cubic ZnY4N4O in P-43m, no. 215 | PBEsol | volume 14.4 Å³/atom
orthorhombic Ag3Au in Cmmm, no. 65, -1.5% uniaxial strain along [001] | PBE (remark: doubtful) | mean Fermi velocity 11.81 10⁵ m/s
trigonal Ga3Pt2 in P-3m1, no. 164 | PBE | Drude plasma energy (mean over directions) 4.938 eV | Drude plasma energy (in the basal plane) 5.402 eV | Drude plasma energy (along c) 3.846 eV | resistivity times mean free path, ρλ (mean over directions) 18.06 10⁻¹⁶ Ω m² | resistivity times mean free path, ρλ (in the basal plane) 15.43 10⁻¹⁶ Ω m² | resistivity times mean free path, ρλ (along c) 27.43 10⁻¹⁶ Ω m²
trigonal AlAgTi in P3m1, no. 156 | PBE | density 5.971 g/cm³ | mean distance to the nearest neighbour 2.838 Å | lattice constant a 2.884 Å | lattice constant c 7.053 Å | mean distance from the Ag site to its 12 nearest neighbours 2.897 Å